Calculated properties

compound & symmetry & case & theory & remark & result \\
\hline
Cu$_{2}$CrGeSe$_{4}$ & I$\bar{4}$2m & +3% biaxial strain in (001), no Poisson relaxation & CHGNet 0.3.0 (machine-learned potential) & - & energy relative to the unstrained structure 13.62 meV atom⁻¹; average of the two in-plane principal stresses (tension taken as positive) 3.037 GPa \\
GaAl$_{3}$AsSb$_{3}$ & P3m1 & under biaxial strain of +2% in the (10$\bar{1}$0) plane & DFT-r2SCAN & - & energy relative to the unstrained structure 8.279 meV atom⁻¹; average of the two in-plane principal stresses (tension taken as positive) 2.332 GPa \\
BaLaMn2S5 & P4/mmm & -0.75% biaxial strain in the (001) plane & DFT-PBEsol & doubtful & energy relative to the unstrained structure 1.353 meV atom⁻¹ \\
beta-MoSi2 & P6222 & +1.5% uniaxial strain along [0001] & SevenNet-0 (machine-learned potential) & - & energy relative to the unstrained structure 0.479 meV atom⁻¹; applied uniaxial stress (σ > 0 for tension) 0.656 GPa \\